DFT results

Formula, Symmetry, System, Method, Result
Cd3Zn3S5Se, "P3m1, no. 156", "neutral cadmium monovacancy (site 1 of 3), 36-atom cell", PBEsol, mean outward shift of the defect site's first shell of neighbours -0.194 Å; largest shift of a host atom 0.228 Å
ZnRh2O4, "Fd-3m, no. 227", -, PBEsol, birefringence (extraordinary less ordinary index) 0.000